## NbTiSb (space group P4/nmm), (100) slab, 8.8 Å film
optB86b-vdW results
remark: doubtful: it includes the strain energy of another functional's geometry
specific surface energy: 1.94 J m⁻²

## MoTa₃ (space group I4/mmm), (100) slab, 9.2 Å film
r²SCAN results
electronic density of states near the Fermi level (within about 0.2 eV): 1.030 states/eV per atom

## Fe₄ScP₂ (space group P4₂/mnm), copper dopant on an iron site (Cu_Fe), 1 in 16
r²SCAN+rVV10 results
remark: doubtful: it includes the strain energy of another functional's geometry
substitution energy: 0.29 eV

## Mo₂VCsO₈ (space group P-3), tungsten dopant on a molybdenum site (W_Mo), 1 in 6
r²SCAN results
remark: doubtful: the run may have ended in a false, metastable or unconverged electronic or spin state
substitution energy: -0.82 eV

## CuNi₂ (space group I4₁/amd), (001) slab, 15.7 Å film
HSE06 results
remark: doubtful
vacuum work function: 4.06 eV

## MnTi₄Se₈ (space group F-43m)
PBEsol results
volume: 21.4 A^3/atom

## Ga₂Au₃Y (space group C2/m), (100) slab, 15.2 Å film
PBEsol results
vacuum work function: 4.55 eV

## LaAu2Zn2 (space group I4/mmm)
r²SCAN+SOC results
electronic density of states near the Fermi level (within about 0.4 eV): 0.524 states/eV per atom

## Ni₂IrTiGe₂ (space group P4mm)
HSE06 results
electronic density of states near the Fermi level (within about 0.4 eV): 0.603 states/eV per atom

## Ca2Cu3 (space group P-3m1), (10-10) surface, 10.6 Å film
r²SCAN+rVV10 results
calculated energy band gap: 0.00 eV

## Al₃AgTi₂ (space group Amm2)
r²SCAN results
cell length a: 4.057 angstrom
b-axis lattice constant: 3.945 angstrom
unit-cell edge length c: 12.05 angstrom

## Mo₅Ta (space group P-3m1), (11-20) slab, 4.5 Å film
PET-MAD-S 1.6 (machine-learned potential) results
specific surface energy: 2.84 J m⁻²

## Al₂GaCu₈ (space group P-1), (100) slab, 7.1 Å film
HSE06 results
remark: doubtful: it includes the strain energy of another functional's geometry
specific surface energy: 1.55 J m⁻²

## Pd13In3 (space group Amm2)
BEEF-vdW results
electronic density of states near the Fermi level (within about 0.4 eV): 0.810 states/eV per atom

## Co₂RhLa₆ (space group P-31m)
PET-OMat-S (machine-learned potential) results
volume: 32.1 A^3/atom

## Sn₂TiWS₈ (space group C2/m), neutral sulfur interstitial (Sᵢ), 24-atom cell
r²SCAN+SOC results
remark: doubtful: the cell's symmetry or starting geometry may have kept it from a lower structure
electronic density of states near the Fermi level (within about 0.4 eV): 0.376 states/eV per atom

## Ni₇Pd₂Fe₂Mn (space group P-4m2)
r²SCAN+rVV10 results
electronic density of states near the Fermi level (within about 0.4 eV): 0.543 states/eV per atom
spin polarization P close to the Fermi level: -48.44 %
maximum local spin moment: 3.877 μ_B

## Mg₅SrTe₂Se₄ (space group C2)
GW (G₀W₀@HSE06) results
calculated energy band gap: 2.64 eV

## CuAuY₂Si₂ (space group P-6m2)
PBEsol results
frequency of the lowest Γ-point optical mode (negative values denote imaginary frequencies): -58.11 cm-1

## BiAgPd₆ (space group P4/mmm)
LDA results
volume: 15.5 A^3/atom

## Sn4GeS5Se5 (space group Cm), sheet, 2 layers
rVV10 results
remark: doubtful
ionization potential (IP): 6.49 eV

## NbTi₄ZrN₆ (space group P3m1), neutral vacant niobium site (Va_Nb), 48-atom cell
GAM results
electronic density of states near the Fermi level (within about 0.4 eV): 0.411 states/eV per atom

## PtRhMnMg (space group F-43m), (110) slab, 8.6 Å film
PBEsol results
specific surface energy: 1.83 J m⁻²

## ordered Hf₀.₅Zr₀.₅Ga (space group C2), neutral vacant gallium site (Va_Ga) (next to 2 Ga, 2 Hf and 5 Zr), 32-atom cell, from the pure elements
MACE-MPA-0 (machine-learned potential) results
defect formation enthalpy ΔHf: 2.64 eV

## indium(III) bromide (InBr₃) (space group C2/m), 2D form, 1 layer
rev-vdW-DF2 results
EA: 4.62 eV

## Ca₄Sb₂S (space group I-42d), neutral vacant calcium site (Va_Ca), 28-atom cell
AM05 results
calculated energy gap between occupied and unoccupied states: 0.000 eV

## Zn₄Hg₆Mg₄SbTe₁₃ (space group P1)
MS-PBEl results
calculated largest gap near EF: 0.472 eV
calculated energy gap between occupied and unoccupied states: 0.000 eV

## PtTe (space group P4₂/mmc), (101) slab, 6.8 Å film
optB88-vdW results
remark: doubtful: it includes the strain energy of another functional's geometry
specific surface energy: 0.61 J m⁻²

## Ag5Al (space group P4/mmm), neutral Ag vacancy (site 2 of 3), 24-atom cell
r²SCAN results
electronic density of states near the Fermi level (within about 0.4 eV): 0.290 states/eV per atom

## Ag₃Ti₄ (space group I4/mmm), (110) slab, 8.1 Å film
PBEsol results
electronic density of states near the Fermi level (within about 0.2 eV): 1.303 states/eV per atom

## TaTi₂ZrGe₂ (space group P4mm), manganese dopant on a titanium site (Mn_Ti), 1 in 8
r²SCAN+rVV10 results
spin polarization P close to the Fermi level: 6.33 %
total spin magnetic moment of the cell: 1.366 μ_B
maximum local spin moment: 1.914 μ_B

## thallium fluoride (TlF) (space group Pmmn), (010) slab, 4.4 Å film
PBEsol results
ionization potential (IP): 6.03 eV